Simulation summary

Task: estimate the r²SCAN molecular dynamics result for the recoil ejection of H from the surface of Si(111), with one H on each top Si atom, then modified (added HCl: 5.2 per nm²) (kick along the outward normal to the H atom, which has 1 H-Si bond to the surface and lies 2.27 Å below the highest atom, 1.15 nm² cell at 0 K, one trajectory after a recoil of 4.203 eV).
Answer: attractive force drawing H back to the surface after 39.58 fs -0.06 eV/Å and attractive force drawing H back to the surface after 48.86 fs 0.00 eV/Å

Task: estimate the r²SCAN molecular dynamics result for the recoil ejection of H from the surface of monolayer of MoS2, then modified (added H: 1.4 per nm²) (kick along the outward normal to the H atom, which has 1 H-S bond to the surface and is outermost, 1.40 nm² cell at 0 K, one trajectory after a recoil of 1.239 eV).
Answer: attractive force drawing H back to the surface after 3.93 fs 1.40 eV/Å, attractive force drawing H back to the surface after 10.21 fs 0.31 eV/Å, attractive force drawing H back to the surface after 20.59 fs 0.09 eV/Å and attractive force drawing H back to the surface after 31.17 fs 0.05 eV/Å